Simulation summary

Crystal  Case  Functional  Remark  Result
P42/nmc Hf₀.₅Zr₀.₅O₂ containing 3.12 cation% Ga, 3.12 cation% Sc and compensating vacancies on 1.56% of O sites  fully relaxed Hf₁₅Zr₁₅GaScO₆₃ supercell, one special quasi-random structure  r2SCAN+rVV10  this method missed its lab check; the tetragonal cell is distorted, and is tetragonal only on average  orientationally averaged static dielectric constant, clamped cell 39.6; minimum principal static dielectric constant (clamped, constant strain) 19.5; intermediate principal component of the static permittivity tensor (clamped) 43.4; ε_max^S (static, largest principal value) 55.9
a (111) superlattice of perovskite CaTiO3 and CaHfO3  3 and 1 cation planes in turn, stress-free, space group P21/c, pseudocubic axes a ≤ b ≤ c, single domain at 0 K and fixed strain  DFT (PBEsol)  the same calculation in r2SCAN+rVV10 missed its lab check; r2SCAN+rVV10 overestimates undoped CaTiO3's permittivity  isotropic average of the static dielectric tensor 138; static εr normal to the layers 107; static dielectric constant ε0 in the a direction 126; static relative permittivity along the b axis 144; static permittivity parallel to the c axis 144
anatase TiO₂:Er,F (1 Er replacing Ti, 1 F replacing O, 16-formula-unit cell)  lowest-energy arrangement found, stress-free, space group Pmm2, ideal anatase cell axes with a ≤ b, single domain at 0 K and fixed strain  DFT-LDA  the same calculation in r2SCAN+rVV10 missed its lab check; a very soft mode makes the permittivity uncertain along one axis; functionals disagree over twofold along one direction; functionals disagree on whether it's polar; the cell is polar, so this may be a frozen ferroelectric's response  isotropic average of the static dielectric tensor 121; static dielectric constant ε0 in the a direction 49.2; static relative permittivity along the b axis 287; static permittivity parallel to the c axis 25.2
Hf₀.₂₅Zr₀.₇₅O₂ (polar orthorhombic Pca2₁) doped with Al on 12.5% of the cation sublattice and charge-balanced by vacancies on 3.12% of O sites  fully relaxed Zr₂₁Hf₇Al₄O₆₂ supercell, one special quasi-random structure  r2SCAN+rVV10  a more distorted form of the stress-free polar phase is lower  orientationally averaged static dielectric constant, clamped cell 29.2; ε11^S (static, a = long axis) 20.8; ε22^S (static) 26.9; clamped static relative permittivity along the polar axis c 39.8
perovskite SrZrO3 with 4 Sn for Zr in 8 formula units  one quasi-random cell, stress-free, space group P-1, pseudocubic axes a ≤ b ≤ c, single domain at 0 K and fixed strain  DFT-LDA  the same calculation in r2SCAN+rVV10 missed its lab check  isotropic average of the static dielectric tensor 21.9; static dielectric constant ε0 in the a direction 23.3; static relative permittivity along the b axis 21.6; static permittivity parallel to the c axis 20.8
BaTiO₃–BaSnO₃ perovskite superlattice with (110) orientation  3 and 1 cation planes in turn, stress-free, space group Pmm2, pseudocubic axes a ≤ b, single domain at 0 K and fixed strain  DFT (PBEsol)  the same calculation in r2SCAN+rVV10 missed its lab check; the cell is polar, so this may be a frozen ferroelectric's response  isotropic average of the static dielectric tensor 90.9; static εr normal to the layers 72.7; static dielectric constant ε0 in the a direction 124; static relative permittivity along the b axis 124; static permittivity parallel to the c axis 23.8
anatase TiO2 with 1 Be for Ti and 2 Sb for Ti in 16 formula units  lowest arrangement found, stress-free, space group P1, the ideal anatase cell's axes a ≤ b, single domain at 0 K and fixed strain  DFT (PBEsol)  the same calculation in r2SCAN+rVV10 missed its lab check; the cell is polar, so this may be a frozen ferroelectric's response  isotropic average of the static dielectric tensor 41.2; static dielectric constant ε0 in the a direction 58.1; static relative permittivity along the b axis 42.6; static permittivity parallel to the c axis 22.9
polar orthorhombic (Pca21) Hf0.5Zr0.5O2 with S on 1.56% of the anion sites  stress-free, one quasi-random Hf16Zr16O63S cell  DFT (r2SCAN)  -  orientationally averaged static dielectric constant, clamped cell 24.2; ε11^S (static, a = long axis) 21.2; ε22^S (static) 26.4; clamped static relative permittivity along the polar axis c 25.1
Hf₀.₅Zr₀.₅O₂ with the monoclinic P21/c structure and dual cation substitution by La (12.5%) and Mo (6.25%)  fully relaxed Hf₁₃Zr₁₃La₄Mo₂O₆₄ supercell, one special quasi-random structure  r2SCAN+rVV10  the monoclinic phase is strongly distorted  orientationally averaged static dielectric constant, clamped cell 33.8; minimum principal static dielectric constant (clamped, constant strain) 19.2; intermediate principal component of the static permittivity tensor (clamped) 33.1; ε_max^S (static, largest principal value) 49.1
polar orthorhombic (Pca21) ZrO2 with Ca on 6.25% of the cation sites and Mo on 6.25% of the cation sites  stress-free, one quasi-random Zr28Ca2Mo2O64 cell  hybrid DFT (HSE06)  -  orientationally averaged static dielectric constant, clamped cell 29.9; ε11^S (static, a = long axis) 21.7; ε22^S (static) 30.7; clamped static relative permittivity along the polar axis c 37.2
monoclinic (P21/c) Hf₀.₅Zr₀.₅O₂ where Y occupies 6.25% of the cation sites and H occupies 3.12% of the anion sites  fully relaxed Hf₁₅Zr₁₅Y₂O₆₂H₂ supercell, one special quasi-random structure  hybrid DFT (HSE06)  -  orientationally averaged static dielectric constant, clamped cell 17.7; minimum principal static dielectric constant (clamped, constant strain) 15.1; intermediate principal component of the static permittivity tensor (clamped) 18.3; ε_max^S (static, largest principal value) 19.7
tetragonal (P42/nmc) ZrO₂:Nd with Nd at a cation-site fraction of 6.25% and compensating V_O at an O-site fraction of 1.56%  film constrained in plane to the (111) net of the polar phase, biaxially strained by +2%, own lowest-energy orientation, alloy modeled by one Zr₃₀Nd₂O₆₃ SQS  r2SCAN+rVV10  this method missed its lab check; the tetragonal cell is distorted, and is tetragonal only on average; linear only in small fields  orientationally averaged static dielectric constant, clamped cell 58.2; clamped out-of-plane static dielectric constant, with the fourfold axis tilted about 55° from the normal 36.8; minimum principal static dielectric constant (clamped, constant strain) 20.9; intermediate principal component of the static permittivity tensor (clamped) 35.7; ε_max^S (static, largest principal value) 117.9
BaTiO₃–BaZrO₃ perovskite superlattice with (111) orientation  3 and 1 cation planes in turn, stress-free, space group Cm, pseudocubic axes a ≤ b ≤ c, single domain at 0 K and fixed strain  DFT-LDA  the same calculation in r2SCAN+rVV10 missed its lab check; functionals give different space groups; the cell is polar, so this may be a frozen ferroelectric's response  isotropic average of the static dielectric tensor 273; static εr normal to the layers 175; static dielectric constant ε0 in the a direction 348; static relative permittivity along the b axis 348; static permittivity parallel to the c axis 124
HfO₂ (polar orthorhombic Pca2₁) doped with Gd on 12.5% of the cation sublattice and charge-balanced by vacancies on 3.12% of O sites  film orientation (111), 0% biaxial strain, Hf₂₈Gd₄O₆₂ simulation cell, one quasi-random structure  DFT-LDA  not checked against measurements  orientationally averaged static dielectric constant, clamped cell 22.7; static relative permittivity εr along the film normal at constant strain 22.4; average high-frequency dielectric constant ε∞ 5.03; ε11^S (static, a = long axis) 20.0; ε22^S (static) 23.4; clamped static relative permittivity along the polar axis c 24.8
Sc- and P-codoped o-Hf₀.₅Zr₀.₅O₂ (Pca2₁), Sc at 6.25% and P at 6.25% of the cation sublattice  fully relaxed Hf₁₄Zr₁₄Sc₂P₂O₆₄ supercell, one special quasi-random structure  DFT (PBEsol)  -  orientationally averaged static dielectric constant, clamped cell 25.0; ε11^S (static, a = long axis) 22.6; ε22^S (static) 25.4; clamped static relative permittivity along the polar axis c 27.1
Hf₀.₅Zr₀.₅O₂, tetragonal, S.G. P42/nmc, N on 3.12% of anion sites, compensating O vacancies on 1.56% of O sites  film constrained in plane to the (111) net of the polar phase, biaxially strained by +2%, own lowest-energy orientation, alloy modeled by one Hf₁₆Zr₁₆O₆₁N₂ SQS  r2SCAN+rVV10  this method missed its lab check; the tetragonal cell is distorted, and is tetragonal only on average; linear only in small fields  orientationally averaged static dielectric constant, clamped cell 31.2; clamped out-of-plane static dielectric constant, with the fourfold axis tilted about 55° from the normal 26.8; minimum principal static dielectric constant (clamped, constant strain) 20.2; intermediate principal component of the static permittivity tensor (clamped) 32.5; ε_max^S (static, largest principal value) 41.0
perovskite-type BaTiO₃ in which cadmium replaces 1 of the barium atoms in 8 formula units  stress-free, space group Amm2, pseudocubic axes a ≤ b ≤ c, single domain at 0 K and fixed strain  DFT (PBEsol)  the same calculation in r2SCAN+rVV10 missed its lab check; a very soft mode makes the permittivity uncertain along one axis; functionals disagree over twofold along one direction; functionals give different space groups; the cell is polar, so this may be a frozen ferroelectric's response  isotropic average of the static dielectric tensor 660; static dielectric constant ε0 in the a direction 1900; static relative permittivity along the b axis 46.1; static permittivity parallel to the c axis 46.1
monoclinic (P21/c) HfO2 with Mg on 3.12% of the cation sites and Mo on 3.12% of the cation sites  stress-free, one quasi-random Hf30MgMoO64 cell  DFT (PBEsol)  -  orientationally averaged static dielectric constant, clamped cell 19.1; minimum principal static dielectric constant (clamped, constant strain) 15.5; intermediate principal component of the static permittivity tensor (clamped) 19.8; ε_max^S (static, largest principal value) 21.9
tetragonal (P42/nmc) HfO₂:Lu with Lu at a cation-site fraction of 6.25% and compensating V_O at an O-site fraction of 1.56%  film constrained in plane to the (001) net of the polar phase, biaxially strained by -2%, own lowest-energy orientation, alloy modeled by one Hf₃₀Lu₂O₆₃ SQS  DFT (r2SCAN)  the same calculation in r2SCAN+rVV10 missed its lab check  orientationally averaged static dielectric constant, clamped cell 45.2; static κ normal to the film at fixed strain, in-plane fourfold axis 61.2; minimum principal static dielectric constant (clamped, constant strain) 19.2; intermediate principal component of the static permittivity tensor (clamped) 47.0; ε_max^S (static, largest principal value) 69.5
HfO₂ with the monoclinic P21/c structure and dual cation substitution by La (9.38%) and V (9.38%)  fully relaxed Hf₂₆La₃V₃O₆₄ supercell, one special quasi-random structure  hybrid DFT (HSE06)  -  orientationally averaged static dielectric constant, clamped cell 22.7; minimum principal static dielectric constant (clamped, constant strain) 17.6; intermediate principal component of the static permittivity tensor (clamped) 23.5; ε_max^S (static, largest principal value) 26.9
tetragonal (P42/nmc) ZrO2 with La on 3.12% of the cation sites and H on 1.56% of the anion sites  stress-free, one quasi-random Zr31LaO63H cell  DFT (PBEsol)  the same calculation in r2SCAN+rVV10 missed its lab check; functionals disagree widely  orientationally averaged static dielectric constant, clamped cell 58.3; minimum principal static dielectric constant (clamped, constant strain) 20.1; intermediate principal component of the static permittivity tensor (clamped) 71.1; ε_max^S (static, largest principal value) 83.7
Se-doped monoclinic ZrO₂ (P21/c) with Se on 3.12% of anion sites  supercell of Zr₃₂O₆₂Se₂, σij = 0 for all components  DFT (PBEsol)  -  orientationally averaged static dielectric constant, clamped cell 22.8; minimum principal static dielectric constant (clamped, constant strain) 18.4; intermediate principal component of the static permittivity tensor (clamped) 23.3; ε_max^S (static, largest principal value) 26.7
Hf₀.₅Zr₀.₅O₂, tetragonal, S.G. P42/nmc, C on 3.12% of anion sites, compensating O vacancies on 3.12% of O sites  fully relaxed Hf₁₆Zr₁₆C₂O₆₀ supercell, one special quasi-random structure  DFT (r2SCAN)  the same calculation in r2SCAN+rVV10 missed its lab check; the tetragonal cell is distorted, and is tetragonal only on average  orientationally averaged static dielectric constant, clamped cell 45.7; minimum principal static dielectric constant (clamped, constant strain) 21.9; intermediate principal component of the static permittivity tensor (clamped) 48.9; ε_max^S (static, largest principal value) 66.4
Ge-substituted Hf₀.₇₅Zr₀.₂₅O₂ (monoclinic, P21/c) with a Ge cation fraction of 6.25%  fully relaxed Hf₂₃Zr₇Ge₂O₆₄ supercell, one special quasi-random structure  DFT (r2SCAN)  -  orientationally averaged static dielectric constant, clamped cell 18.6; minimum principal static dielectric constant (clamped, constant strain) 15.8; intermediate principal component of the static permittivity tensor (clamped) 19.0; ε_max^S (static, largest principal value) 21.0